Calculated properties

When Pt replacing Ni (Pt_{Ni}) in vaesite (NiS2) (substituted fraction x = 1/8) is calculated with PET-OMat-S (machine-learned potential), the substitutional energy is 0.38 eV. When the (100) surface of RhO2 (P42/mnm) (8.9 Å film) is calculated with PBE, the E_vac − E_F is 6.40 eV. We ran r²SCAN on the (010) surface of Ta2Nb2CN3 (C2/m) (4.5 Å film) and found that its E_vac − E_F is 4.16 eV. We ran PBEsol on monoclinic Ti3TaNbRu5 (#6) and found that its formation energy per atom is -0.55 eV atom⁻¹.